W (No. 229), vacancy-trapped oxygen, nearest neighbors of O: 5 W / r2SCAN / shortest oxygen-tungsten distance: 2.06 Å / off-center displacement of O from the vacancy at the nearest ideal W site: 1.27 Å